compound & symmetry & case & method & substitution energy E_sub [eV] \\
\hline
monoclinic N₅S₅Cl & C2/c & P-on-N substitution (P_N) (site 1 of 3), sublattice concentration 1/20 & SevenNet-l3i5+D3(BJ) (machine-learned potential) & -0.21 \\